the reaction Hf(NH3)I* → Hf(NH3)* + I* on Hf/N-terminated HfN(100) / rev-vdW-DF2 / Hf-I distance in the transition state (breaking bond) 3.89 Å / magnitude of the transition state's imaginary frequency (rigid slab) 15 cm-1 / net Bader charge on the adsorbate in the transition state -0.18 e / zero-point correction to the forward barrier 0.00 eV